Simulation summary

## MgLa2Y (space group P4mm), neutral La vacancy (next to 8 La and 4 Mg), 32-atom cell
DFT-PBEsol results
DOS within ~0.4 eV of EF: 1.240 states/eV per atom

## In3 Pd1 Zr12 (space group P4/mmm)
HSEsol results
DOS within ~0.4 eV of EF: 0.814 states/eV per atom

## As1 Cu3 S4 (space group P-43m), Ge incorporated on the As sublattice (Ge_As), 1 out of 4
DFT-PBEsol results
DOS within ~0.4 eV of EF: 0.403 states/eV per atom

## Co3 V1 (space group R-3m)
DFT-r2SCAN results
DOS within ~0.4 eV of EF: 0.851 states/eV per atom

## Ni1 Rh1 V6 (space group Pm-3)
DFT-r2SCAN results
DOS within ~0.4 eV of EF: 1.036 states/eV per atom
G_Hill: 106.3 GPa
Young's modulus (Voigt–Reuss–Hill average): 275.3 GPa
C11: 410.0 GPa
C12: 130.2 GPa
C44: 88.41 GPa

## Ge2 Rh1 Si1 Sr1 (space group I4mm), neutral Rh-site vacancy (V_Rh), 45-atom supercell
DFT-r2SCAN results
DOS within ~0.4 eV of EF: 0.341 states/eV per atom

## Ga2 In2 Mg7 (space group C2/m)
DFT-PBEsol results
DOS within ~0.4 eV of EF: 0.366 states/eV per atom

## La4HfAs5 (space group I4), Sn substituting for As (next to 2 Hf and 4 La), 1 in 15
DFT-HSE06 results
DOS within ~0.4 eV of EF: 0.166 states/eV per atom

## Nb1 V1 W2 (space group F-43m), Fe incorporated on the W sublattice (Fe_W) (next to 4 V and 4 W), Fe doping level: 25%
SCAN+rVV10 results
DOS within ~0.4 eV of EF: 0.612 states/eV per atom

## Cr2GaC MAX phase
HSEsol results
DOS within ~0.4 eV of EF: 0.361 states/eV per atom

## Sn3GeSi12 (space group Cm)
r²SCAN+SOC results
remark: doubtful: the average over energy may be far from the value at the Fermi level itself, and can even change the other way
DOS within ~0.4 eV of EF: 0.102 states/eV per atom

## Zr3Cu5 (space group P4/mmm)
SOGGA results
DOS within ~0.4 eV of EF: 0.657 states/eV per atom